## amorphous In-Ga-Zn-O (In:Ga:Zn = 2:1:1), In atom (with a share of the trapped electrons; neighbours O at 2.15 and 2.55 Å; H at 2.34 Å; nearest metal Zn at 2.95 Å; 2.34 Å from the defect) at an O vacancy holding one H (charge -1; as H on metal; the missing O was bonded to 1 In, 1 Ga and 1 Zn; nearest metals In at 2.2 Å, In at 2.6 Å, Ga at 3.3 Å, Zn at 3.6 Å and Ga at 3.8 Å)
HSE06 on r2SCAN geometries results
remark: such values missed their lab check, which had only other elements; a learned potential made the glass; it may ionize in a larger cell; metals trap two of the electrons, and in HSE06 such forms are almost never as stable as charge +1; includes a lasting rearrangement of the glass
¹¹⁵In quadrupolar coupling constant C_Q: -391 MHz
asymmetry parameter η of the electric field gradient tensor: 0.08

## amorphous InGaZnO4 cooled from the melt at 270 K/ps, In atom (bonded to 5 O at 2.02 to 2.31 Å), quenched sample no. 5, free of defects
r2SCAN with semicore states results
remark: such values missed their lab check, which had only other elements; a learned potential made the glass
¹¹⁵In quadrupolar coupling constant C_Q: 322 MHz

## amorphous In-Ga oxide (In:Ga = 1:1), In atom (bonded to 5 O at 2.13 to 2.34 Å), defect-free, quenched sample 3
r2SCAN with semicore states results
remark: such values missed their lab check, which had only other elements; a learned potential made the glass
¹¹⁵In quadrupolar coupling constant C_Q: 330 MHz

## amorphous In-Ga-Zn-O (In:Ga:Zn = 2:3:1), In atom (bonded to 5 O at 2.09 to 2.36 Å), quenched sample no. 1, free of defects
HSE06 on r2SCAN geometries results
remark: such values missed their lab check, which had only other elements; a learned potential made the glass
¹¹⁵In quadrupolar coupling constant C_Q: 162 MHz

## amorphous In-Ga-Zn oxide (In:Ga:Zn = 1:4:1), In atom (bonded to 6 O; 2.25 Å from the defect) at an O vacancy holding one H (charge +1; as H on metal; the missing O was bonded to 1 In and 2 Ga; nearest metals Ga at 1.7 Å, Ga at 1.9 Å, In at 2.2 Å, Ga at 3.4 Å and In at 3.4 Å)
LAK on r2SCAN geometries results
remark: such values missed their lab check, which had only other elements; a learned potential made the glass; the sign means little, as η is near 1
¹¹⁵In quadrupolar coupling constant C_Q: 171 MHz

## amorphous indium gallium oxide with an atomic In:Ga ratio of 3:1, In atom (bonded to 6 O; 3.90 Å from the defect) at interstitial H (charge +1; as a hydroxyl; nearest metals In at 2.6 Å, In at 2.7 Å, In at 2.8 Å, In at 2.9 Å and In at 3.0 Å)
r2SCAN meta-GGA results
remark: such values missed their lab check, which had only other elements; a learned potential made the glass; includes a lasting rearrangement of the glass
¹¹⁵In quadrupolar coupling constant C_Q: -237 MHz
asymmetry parameter η of the electric field gradient tensor: 0.56

## amorphous In-Ga-Zn-O (In:Ga:Zn = 10:1:1), In atom (bonded to 6 O; 3.64 Å from the defect) at interstitial H (charge +1; as a hydroxyl; nearest metals Ga at 2.4 Å, In at 2.6 Å, In at 2.9 Å, In at 3.1 Å and In at 3.3 Å)
HSE06 on r2SCAN geometries results
remark: such values missed their lab check, which had only other elements; a learned potential made the glass; includes a lasting rearrangement of the glass
¹¹⁵In quadrupolar coupling constant C_Q: 185 MHz

## amorphous In-Ga-Zn-O (In:Ga:Zn = 4:1:1), In atom (bonded to 6 O; to 5 O without the defect; 3.06 Å from the defect) at interstitial H (charge -1; as a hydroxyl; nearest metals In at 2.4 Å, Zn at 2.6 Å, In at 2.8 Å, In at 2.8 Å and In at 3.1 Å)
r2SCAN meta-GGA results
remark: such values missed their lab check, which had only other elements; a learned potential made the glass; metals trap two of the electrons, and in HSE06 such forms are almost never as stable as charge +1; includes a lasting rearrangement of the glass
¹¹⁵In quadrupolar coupling constant C_Q: 195 MHz
asymmetry parameter η of the electric field gradient tensor: 0.32